Simulation summary

r²SCAN predicts that hexagonal CaPtGa [P63/mmc] has an absorptive part of the interband relative permittivity at 0.5 eV of 26, an absorptive part of the interband relative permittivity at 0.75 eV of 8.5, an absorptive part of the interband relative permittivity at 1 eV of 5.5, an absorptive part of the interband relative permittivity at 1.25 eV of 5.3, an absorptive part of the interband relative permittivity at 1.5 eV of 13 and an absorptive part of the interband relative permittivity at 2 eV of 12.
r²SCAN gives cubic Co2HfGe [Fm-3m] a real dielectric function ε_1(633 nm) of 25 and an imaginary dielectric function ε_2(633 nm) of 12.
r²SCAN gives TaP2O7 [P21] a distance between the nearest phosphorus and oxygen atoms of 1.51 angstrom and a distance between the nearest tantalum and oxygen atoms of 1.99 angstrom.
r²SCAN predicts that monoclinic MgPd4Pt2 [C2/m] has an intraband plasma frequency of 3.45 eV, an rms band velocity at the Fermi level of 2.51 ×10⁵ m/s, a ρ_0 × λ of 12.4 ×10⁻¹⁶ Ω m², a lowest plasma frequency ω_p of 3.11 eV, a ħω_p (max) of 3.80 eV and a ρλ product along the best axis of 9.74 ×10⁻¹⁶ Ω m².